Calculated properties

| Compound | Case | Functional | Remark | Relative enthalpy at 298 K (vs. separated reactants) [kJ/mol] |
|---|---|---|---|---|
| reactant complex of the gas-phase reaction Al(CH3CH(CH3)O)(CH3)2 + Si(NH2)4 → Al(CH3)2(NH2) + Si(NH2)3(OCH(CH3)2) | singlet; second reactant: a molecular model of an amino group; surface modeled: silicon nitride | PBE0-D3(BJ)//ωB97X-D3(BJ) | not checked against measurements | -120.4 |
| reactant complex of the gas-phase abstraction Ni(dmap)2 + H → Ni(CH3N(CH2)CH2CH(CH3)O)(dmap) + H2 | doublet; dmap: 1-dimethylamino-2-propoxide | PW6B95-D3(BJ)//ωB97X-D3(BJ) | not checked against measurements | -79.5 |
| gas-phase adduct of NbI₅ with SiH₃N(CH₃)₂ preceding ligand exchange to Nb(N(CH₃)₂)I4 and SiH₃I | singlet state | r2SCAN-D4//ωB97X-D3(BJ) | not checked against measurements | -27.6 |
| the reactant complex of the gas-phase reaction Ru(tmm)(CO)2 + SiH3NHSiH3 → RuH(N(SiH3)2)(tmm)(CO)2 | singlet; second reactant: a molecular model of an imide bridge; surface modeled: silicon nitride; tmm: trimethylenemethane | r2SCAN-D4//ωB97X-D3(BJ) | not checked against measurements | -116.7 |
| reactant complex (RC) of the oxidative addition RhCl₃(g) + NH₃(g) → RhH(NH₂)Cl₃(g) | singlet state | ωB97M-V//ωB97X-D3(BJ) | not checked against measurements; a ground state's spin is unsure | -149.2 |
| reactant complex of the gas-phase reaction Si(CH3)3(N(CH3)2) + Si(NH2)(OSiH3)3 → Si(CH3)3(NH2) + Si(OSiH3)3(N(CH3)2) | singlet; second reactant: a molecular model of an amino group on oxide; surface modeled: silicon oxynitride | PW6B95-D3(BJ)//ωB97X-D3(BJ) | not checked against measurements | -29.7 |
| gas-phase reactant complex for MoO₂Br₂ + Si(CH₃)(OSiH₃)₃ → MoO(OSi(OSiH₃)₃)(CH₃)Br₂ | singlet; second reactant: a molecular model of a methyl; surface modeled: a low-k organosilicate | PBE0-D3(BJ)//ωB97X-D3(BJ) | not checked against measurements | -31.4 |
| the reactant complex of the gas-phase reaction CoCp(CO) + Si(OH)2(OSiH3)2 → CoH(OSi(OH)(OSiH3)2)Cp(CO) | triplet; second reactant: a molecular model of a geminal silanol; surface modeled: silica | PW6B95-D3(BJ)//ωB97X-D3(BJ) | not checked against measurements | -44.6 |
| an intermediate of the gas-phase ligand exchange Rh(hfac)(CO)2 + AlH3 → RhH(CO)2 + AlH2(hfac) | singlet, with both the old and the new bonds; hfac: hexafluoroacetylacetonate | r2SCAN-D4//ωB97X-D3(BJ) | not checked against measurements | -134.1 |
| reactant complex of the gas-phase reaction HfCpCl3 + HOSiH2OSiH2OH → Hf(OSiH2OSiH2OH)Cl3 + CpH | singlet; path: direct proton transfer from the second OH; second reactant: a molecular model of a pair of neighbouring silanols; surface modeled: silica | PW6B95-D3(BJ)//ωB97X-D3(BJ) | not checked against measurements | -98.4 |
| reactant complex (RC) for SiCl(CH₃)₃ + HOSiH₂OSiH₂OH → Si(CH₃)₃(OSiH₂OSiH₂OH) + HCl in the gas phase | singlet; second reactant: a molecular model of a pair of neighbouring silanols; surface modeled: silica | PBE0-D3(BJ)//ωB97X-D3(BJ) | not checked against measurements | -31.0 |
| reactant-side complex (gas-phase silylation, RhCl(CO)₂ + Si₂H₆ → Rh(SiH₃)(CO)₂ + SiH₃Cl) | singlet state | r2SCAN-D4//ωB97X-D3(BJ) | not checked against measurements | -89.6 |
| reactant complex of the gas-phase reaction Hf(CH3)2Cp2 + Si(OH)2(OSiH3)2 → Hf(OSi(OH)(OSiH3)2)(CH3)Cp2 + CH4 | singlet; second reactant: a molecular model of a geminal silanol; surface modeled: silica | r2SCAN-D4//ωB97X-D3(BJ) | not checked against measurements | -27.9 |
| reactant complex (RC) for Si(OCH₃)₃(CH₂CH₂CH₃) + C₆H₅OH → Si(OCH₃)₂(OC₆H₅)(CH₂CH₂CH₃) + CH₃OH in the gas phase | singlet; second reactant: a molecular model of a phenolic hydroxyl; surface modeled: an oxidised carbon mask, or a resist | PW6B95-D3(BJ)//ωB97X-D3(BJ) | not checked against measurements | -35.4 |
| ligand-transfer intermediate in the gas-phase reaction WF₆ + BCl₃ → WClF₅ + BCl₂F | singlet state, old and new bonds both present | PW6B95-D3(BJ)//ωB97X-D3(BJ) | not checked against measurements | 56.5 |
| pre-reactive complex for WCl₅ + Si(OH)(OSiH₃)₃ → W(OSi(OSiH₃)₃)Cl₄ + HCl (gas phase) | doublet; second reactant: a molecular model of a lone silanol; surface modeled: silica | r2SCAN-D4//ωB97X-D3(BJ) | not checked against measurements; strong spin-orbit coupling is left out | -78.6 |
| product complex for the gas-phase ligand-exchange reaction InF₃ + AlH(CH₃)₂ → InHF₂ + Al(CH₃)₂F | singlet state | ωB97M-V//ωB97X-D3(BJ) | not checked against measurements | -374.9 |
| product complex for the gas-phase ligand-exchange reaction SiBr₄ + Al(CH₃)₃ → SiBr₃CH₃ + Al(CH₃)₂Br | singlet state | PW6B95-D3(BJ)//ωB97X-D3(BJ) | not checked against measurements | -143.1 |
| an intermediate of the gas-phase oxidative addition Ru(PhEt) + H2 → RuH2(PhEt) | triplet, with both the old and the new bonds; PhEt: ethylbenzene | r2SCAN-D4//ωB97X-D3(BJ) (ωB97X-V for some structures) | not checked against measurements | -97.8 |
| product complex of the gas-phase reaction Hf(CH3O)(MeCp)2(CH3) + Si(OH)(NH2)3 → Hf(OSi(NH2)3)(MeCp)2(CH3) + CH3OH | singlet; second reactant: a molecular model of a silanol on nitride; surface modeled: silicon nitride | PW6B95-D3(BJ)//ωB97X-D3(BJ) | not checked against measurements | -56.3 |
| the product complex of the gas-phase ligand exchange AlH(CH3)2 + AlCl3 → AlH(CH3)Cl + Al(CH3)Cl2 | singlet | r2SCAN-D4//ωB97X-D3(BJ) | not checked against measurements | -164.2 |
| pre-reactive complex for Al(CH₃)₃ + Si(OH)₂(OSiH₃)₂ → Al(OSi(OH)(OSiH₃)₂)(CH₃)₂ + CH₄ (gas phase) | singlet; second reactant: a molecular model of a geminal silanol; surface modeled: silica | ωB97M-V//ωB97X-D3(BJ) | not checked against measurements | -79.2 |
| ligand-transfer intermediate in the gas-phase reaction AlH(CH₃)₂ + BH₃ → AlH₂(CH₃) + BH₂CH₃ | singlet state, old and new bonds both present | r2SCAN-D4//ωB97X-D3(BJ) | not checked against measurements | -148.7 |
| the reactant complex of the gas-phase protolysis Co(acac)2 + HCOOH → Co(HCOO)(acac) + Hacac | quartet; Hacac: acetylacetone (enol), acac: acetylacetonate | ωB97M-V//ωB97X-D3(BJ) | not checked against measurements | -51.9 |